[r²SCAN with independent particles and G0W0's gap, at long wavelengths] ZrCuSiAs-type LaZnAsO [P4/nmm], gap: G0W0, wavelength: 808, thickness: 500: index of refraction n(λ → ∞) at the independent-particle level = 2.87, long-wavelength birefringence in the independent-particle approximation = 0.169
[r²SCAN+rVV10 with independent particles and HSE06's gap, at long wavelengths] Mg1 P1 S4 Tl1 [I222, #23], gap: HSE06, wavelength: 589, thickness: 500: index of refraction n(λ → ∞) at the independent-particle level = 2.22, long-wavelength birefringence in the independent-particle approximation = 0.037
[r²SCAN+rVV10 with independent particles and HSE06's gap, at long wavelengths] As1 H6 Li1 O6 [P3, #143], gap: HSE06, wavelength: 589, thickness: 500: index of refraction n(λ → ∞) at the independent-particle level = 1.65, long-wavelength birefringence in the independent-particle approximation = 0.026
[r²SCAN+rVV10 with independent particles and G0W0's gap, at long wavelengths] Br4 Cs2 I2 Sn1 [I4/mmm, #139], gap: G0W0, wavelength: 450, thickness: 500: index of refraction n(λ → ∞) at the independent-particle level = 1.89, long-wavelength birefringence in the independent-particle approximation = 0.071
[r²SCAN+rVV10 with independent particles and HSE06's gap, at long wavelengths] Au1 Br4 Co1 Se2 [Fdd2, #43], gap: HSE06, wavelength: 589, thickness: 500: index of refraction n(λ → ∞) at the independent-particle level = 2.93, long-wavelength birefringence in the independent-particle approximation = 0.215
[r²SCAN+U with independent particles and HSE06's gap, at long wavelengths] Li1 O2 V1 [I4₁/amd, #141], gap: HSE06, wavelength: 589, thickness: 500: index of refraction n(λ → ∞) at the independent-particle level = 2.16, long-wavelength birefringence in the independent-particle approximation = 0.140
[r²SCAN with independent particles and HSE06's gap, at long wavelengths] strontium dihydride [Fm3̄m, #225], gap: HSE06, wavelength: 589, thickness: 500: index of refraction n(λ → ∞) at the independent-particle level = 1.78, long-wavelength birefringence in the independent-particle approximation = 0.000
[r²SCAN+rVV10 with independent particles and HSE06's gap, at long wavelengths] orthorhombic calcium hafnium oxide [Pnma, #62], gap: HSE06, wavelength: 589, thickness: 500: index of refraction n(λ → ∞) at the independent-particle level = 1.96, long-wavelength birefringence in the independent-particle approximation = 0.016
[r²SCAN with independent particles and HSE06's gap, at long wavelengths] Br6 Mg1 Pb1 Rb2 [C2/m, #12], gap: HSE06, wavelength: 589, thickness: 500: index of refraction n(λ → ∞) at the independent-particle level = 1.90, long-wavelength birefringence in the independent-particle approximation = 0.013
[r²SCAN with independent particles and HSE06's gap, at long wavelengths] CdSeO3 [Pnma], gap: HSE06, wavelength: 589, thickness: 500: index of refraction n(λ → ∞) at the independent-particle level = 1.97, long-wavelength birefringence in the independent-particle approximation = 0.128
[r²SCAN+rVV10 with independent particles and G0W0's gap, at long wavelengths] Cl6 In3 Y1 [P2₁, #4], gap: G0W0, wavelength: 589, thickness: 500: index of refraction n(λ → ∞) at the independent-particle level = 1.96, long-wavelength birefringence in the independent-particle approximation = 0.062
[r²SCAN with independent particles and G0W0's gap, at long wavelengths] Ba5 O15 Ta4 [P3̄m1, #164], gap: G0W0, wavelength: 589, thickness: 500: index of refraction n(λ → ∞) at the independent-particle level = 2.02, long-wavelength birefringence in the independent-particle approximation = 0.075